With r2SCAN, we obtain for rhombohedral OSc3 [R-3c, No. 167] a lattice constant a of 5.641 Å, a lattice parameter c of 15.48 Å, a density of 3.524 g cm⁻³, an average nearest-neighbor distance of 2.243 Å and a minimum atomic pair distance r_min of 2.243 Å.
With HISS, we obtain for the (100) surface of tetragonal CdCl2F2Rb2 [I4/mmm, No. 139] (9.1 Å thick film) a calculated VBM–CBM gap of 5.96 eV.
With HSE06, we obtain for the (11-20) surface of hexagonal C2SbSc4Te [P-6m2, No. 187] (3.4 Å thick film) (remark: doubtful) a D(E) averaged from about 0.2 eV below to about 0.2 eV above E_F of 0.073 states/eV per atom.
Calculations on the (010) surface of monoclinic GaN6Sc5 [C2/m, No. 12] (4.7 Å thick film) with HSE06 yield a calculated VBM–CBM gap of 0.45 eV.
With PET-OMat-S (machine-learned potential), we obtain for tetragonal Al4CrFe5 [P4/mmm, No. 123] a stiffness matrix element C44 of 133.4 GPa, a ν_VRH of 0.272, an isotropic aggregate V_P of 6.991 km/s, a v_t (polycrystal) of 3.913 km/s and a Debye temperature derived from elastic moduli of 572.7 K.
Calculations on the Sb_{As} defect in trigonal As2Ge2Te5 [P-3m1, No. 164] (1-in-8 replacement) with vdW-DF-C09 (remark: doubtful: it includes the strain energy of another functional's geometry) yield a substitution energy of -0.20 eV.
With PET-OMAD-S (machine-learned potential), we obtain for Ta2NbMo9 [Immm] a bulk modulus of 239 GPa.
With AM05, we obtain for monoclinic Ge2PSb3Zn2 [C2, No. 5] (remark: doubtful: it includes the strain energy of another functional's geometry) a ZnGeP2–ZnGeSb2 mixing energy (I-42d endmembers as reference) of 23.89 meV per atom.